First-principles data

| Formula | Space group | Case | Functional | Cell volume per atom [A^3/atom] |
|---|---|---|---|---|
| PtNi2 | I4/mmm | -0.8% uniaxial strain along [110] | PET-OMat-S (machine-learned potential) | 12.5 |
| Li2TaNbO6 | Amm2 | at 20 GPa | PBEsol | 11.3 |
| indium gallium aluminum phosphide (In₂GaAlP₄) | R3m, #160 | - | SevenNet-l3i5 (machine-learned potential) | 23.5 |
| titanium tantalum niobium nitride (TiTa₂NbN₄) | R3m, #160 | - | r2SCAN | 10.4 |
| tantalum niobium carbide (TaNbC₂) | P4/mmm, #123 | under biaxial strain of -0.75% in the (110) plane | SevenNet-l3i5 (machine-learned potential) | 11.2 |
| intermetallic TiMo₂Al | Fm3̄m, #225 | - | LDA | 14.8 |
| cesium cadmium lead bromide (Cs₂CdPbBr₆) | P4/mmm, #123 | under biaxial strain of +1.5% in the (100) plane | PBEsol | 37.8 |
| PbSrHfNbO6 | F-43m | -0.5% biaxial strain in the (001) plane | MACE-MPA-0 (machine-learned potential) | 14.0 |